When one Ar atom in a-Ta3N5 (transition state with closest guest–host pair Ar···N at 2.61 Å, in one cell's bottleneck centred 1.65 Å from the nearest atom of the glass without the guest) is calculated with r2SCAN+rVV10 (remark: a learned potential made the glass; bonds of the glass change; what the saddle joins is unconfirmed; the barrier is only a lower bound for its path; a lower path may be missing), the Bader atomic charge Q(Ar) is -0.06 e, the Δr_max of the host atoms is 2.31 Å, the deformation energy of the glass is 3.97 eV and the deformation energy E_def remaining after guest removal is 1.06 eV.
We ran r2SCAN+rVV10 on one Ar atom in amorphous Y2O3 (at one cell's bottleneck, in a ring of 5 Y and 5 O atoms, centred 1.91 Å from the nearest atom of the undisturbed glass, closest contact Ar to O 2.38 Å, at the transition state) (remark: a learned potential made the glass; bonds of the glass change) and found that its Bader atomic charge Q(Ar) is -0.06 e, its Δr_max of the host atoms is 0.55 Å and its deformation energy of the glass is 1.17 eV.
When one Ar atom in a-As2Se3 (static geometry at the minimum-energy site of one simulation cell, centre 2.69 Å from the closest atom of the guest-free glass, closest contact Ar···Se = 3.35 Å) is calculated with r2SCAN+rVV10 (remark: a learned potential made the glass), the Bader atomic charge Q(Ar) is -0.04 e, the Δr_max of the host atoms is 0.78 Å and the deformation energy of the glass is 0.12 eV.
We ran r2SCAN meta-GGA on Ar hopping between interstitial positions in cobalt disilicide (#225) (in its stable configuration Ar displaces Co and occupies its site, at the highest-energy transition state for 3D diffusion, Ar coordinated by 8 Si and 2 Co, host Co off its regular sites) and found that its partial charge on argon from Bader analysis is -0.22 e and its Ar Bader volume is 16.3 Å3.